Computed values

W₂SSeTe₂ [P3m1] | r2SCAN+D3(BJ) | atomic volume: 22 Å³/atom
TiTaRuCo<sub>5</sub> [Pmm2, No. 25] | DFT-r2SCAN | longest Ti bond length in the first coordination shell: 2.592 Å